Zn0.125Mg0.875Se0.75Te0.25/Mg0.875Zn0.125Te heterojunction, strained to CdSe0.75Te0.25 (001) by HSE06 + SOC → Ec(Zn0.125Mg0.875Te) - Ec(Zn0.125Mg0.875Se0.75Te0.25) 0.616 eV, Ev(Zn0.125Mg0.875Se0.75Te0.25) - Ev(Zn0.125Mg0.875Te) -0.412 eV, calculated band gap Eg of Zn0.125Mg0.875Se0.75Te0.25 2.64 eV, calculated band gap Eg of Mg0.875Zn0.125Te 2.84 eV
NaSbO3/AgSbO3 heterojunction, strained to SrTiO3 (001) by a dielectric-dependent hybrid + SOC (remark: this method failed a lab check: barrier for electrons) → Ec(AgSbO3) - Ec(NaSbO3) -0.917 eV
In0.375Ga0.625As0.875Sb0.125/In0.0625Al0.625Ga0.3125As0.1875Sb0.8125 on InP(001) by HSE06 + SOC → Ec(In0.0625Al0.625Ga0.3125As0.1875Sb0.8125) - Ec(In0.375Ga0.625As0.875Sb0.125) 0.888 eV, Ev(In0.375Ga0.625As0.875Sb0.125) - Ev(In0.0625Al0.625Ga0.3125As0.1875Sb0.8125) -0.288 eV, calculated band gap Eg of In0.375Ga0.625As0.875Sb0.125 0.502 eV, calculated band gap Eg of In0.0625Al0.625Ga0.3125As0.1875Sb0.8125 1.10 eV
In0.4375Ga0.5625As/Al0.4375Ga0.5625As on GaAs(001) by HSE06 + SOC → Ec(Al0.4375Ga0.5625As) - Ec(In0.4375Ga0.5625As) 0.719 eV, Ev(In0.4375Ga0.5625As) - Ev(Al0.4375Ga0.5625As) 0.412 eV, calculated band gap Eg of In0.4375Ga0.5625As 0.784 eV, calculated band gap Eg of Al0.4375Ga0.5625As 1.92 eV
GaAs/AlP heterojunction, strained to GaAs0.55P0.45 (110) by HSE06 + SOC → Ec(AlP) - Ec(GaAs) -0.424 eV, Ev(GaAs) - Ev(AlP) 1.15 eV, calculated band gap Eg of GaAs 1.42 eV, calculated band gap Eg of AlP 2.15 eV
Ga0.1875In0.8125As/In0.25Al0.75As0.6875Sb0.3125 heterojunction, strained to InP (001) by HSE06 + SOC → Ec(In0.25Al0.75As0.6875Sb0.3125) - Ec(In0.8125Ga0.1875As) 1.05 eV, Ev(In0.8125Ga0.1875As) - Ev(In0.25Al0.75As0.6875Sb0.3125) 0.0994 eV, calculated band gap Eg of Ga0.1875In0.8125As 0.421 eV, calculated band gap Eg of In0.25Al0.75As0.6875Sb0.3125 1.57 eV
In0.5625Al0.25Ga0.1875As/GaSb0.9375As0.0625 heterojunction, strained to InP (110) by HSE06 + SOC → Ec(GaAs0.0625Sb0.9375) - Ec(In0.5625Al0.25Ga0.1875As) 0.421 eV, Ev(In0.5625Al0.25Ga0.1875As) - Ev(GaAs0.0625Sb0.9375) -0.978 eV, calculated band gap Eg of In0.5625Al0.25Ga0.1875As 0.985 eV, calculated band gap Eg of GaSb0.9375As0.0625 0.428 eV
Si0.96875Ge0.03125/Si0.3125Ge0.6875 on Si0.75Ge0.25(001) by HSE06 + SOC → Ec(Si0.3125Ge0.6875) - Ec(Si0.96875Ge0.03125) 0.380 eV, Ev(Si0.96875Ge0.03125) - Ev(Si0.3125Ge0.6875) -0.580 eV, calculated band gap Eg of Si0.96875Ge0.03125 0.970 eV, calculated band gap Eg of Si0.3125Ge0.6875 0.771 eV
GaAs0.9375P0.0625/Al0.5Ga0.5As on GaAs(001) by HSE06 + SOC → Ec(Al0.5Ga0.5As) - Ec(GaAs0.9375P0.0625) 0.333 eV, Ev(GaAs0.9375P0.0625) - Ev(Al0.5Ga0.5As) 0.269 eV, calculated band gap Eg of GaAs0.9375P0.0625 1.35 eV, calculated band gap Eg of Al0.5Ga0.5As 1.96 eV
Si/Sn0.03125Si0.96875 heterojunction, strained to Si0.75Ge0.25 (110) by HSE06 + SOC → Ec(Si0.96875Sn0.03125) - Ec(Si) 0.0382 eV, Ev(Si) - Ev(Si0.96875Sn0.03125) -0.0602 eV, calculated band gap Eg of Si 1.05 eV, calculated band gap Eg of Sn0.03125Si0.96875 1.03 eV
In0.1875Ga0.8125As0.6875Sb0.3125/In0.1875Al0.625Ga0.1875As0.375Sb0.625 heterojunction, strained to InP (001) by HSE06 + SOC → Ec(In0.1875Al0.625Ga0.1875As0.375Sb0.625) - Ec(In0.1875Ga0.8125As0.6875Sb0.3125) 0.718 eV, Ev(In0.1875Ga0.8125As0.6875Sb0.3125) - Ev(In0.1875Al0.625Ga0.1875As0.375Sb0.625) -0.0451 eV, calculated band gap Eg of In0.1875Ga0.8125As0.6875Sb0.3125 0.569 eV, calculated band gap Eg of In0.1875Al0.625Ga0.1875As0.375Sb0.625 1.24 eV
Ge0.0625Si0.9375/Si0.65625Ge0.28125Sn0.0625 heterojunction, strained to Si0.75Ge0.25 (001) by HSE06 + SOC → Ec(Si0.65625Ge0.28125Sn0.0625) - Ec(Si0.9375Ge0.0625) 0.187 eV, Ev(Si0.9375Ge0.0625) - Ev(Si0.65625Ge0.28125Sn0.0625) -0.352 eV, calculated band gap Eg of Ge0.0625Si0.9375 0.978 eV, calculated band gap Eg of Si0.65625Ge0.28125Sn0.0625 0.813 eV
Ga0.75In0.25As/AlP heterojunction, strained to AlAs0.45P0.55 (110) by HSE06 + SOC → Ec(AlP) - Ec(In0.25Ga0.75As) -0.138 eV, Ev(In0.25Ga0.75As) - Ev(AlP) 1.29 eV, calculated band gap Eg of Ga0.75In0.25As 1.00 eV, calculated band gap Eg of AlP 2.15 eV
Zn0.8125Mg0.1875O/ZnO heterojunction, strained to ZnO (0001) by HSE06 + SOC → Ec(ZnO) - Ec(Mg0.1875Zn0.8125O) -0.268 eV, calculated band gap Eg of Zn0.8125Mg0.1875O 2.86 eV, calculated band gap Eg of ZnO 2.47 eV
InAs/InP heterojunction, strained to InP (001) by HSE06 + SOC → Ec(InP) - Ec(InAs) 0.485 eV, Ev(InAs) - Ev(InP) 0.581 eV, calculated band gap Eg of InAs 0.319 eV, calculated band gap Eg of InP 1.38 eV; vs experimental value: the interface of InP with InAs: conduction band offset = 0.5 eV (InP's edge is the higher)
Cd0.375Zn0.625Se/Cd0.4375Mg0.5625S0.875Se0.125 heterojunction, strained to Zn0.75Cd0.25Se (001) by HSE06 + SOC → Ec(Cd0.4375Mg0.5625S0.875Se0.125) - Ec(Zn0.625Cd0.375Se) 0.283 eV, Ev(Zn0.625Cd0.375Se) - Ev(Cd0.4375Mg0.5625S0.875Se0.125) 0.964 eV, calculated band gap Eg of Cd0.375Zn0.625Se 1.84 eV, calculated band gap Eg of Cd0.4375Mg0.5625S0.875Se0.125 3.09 eV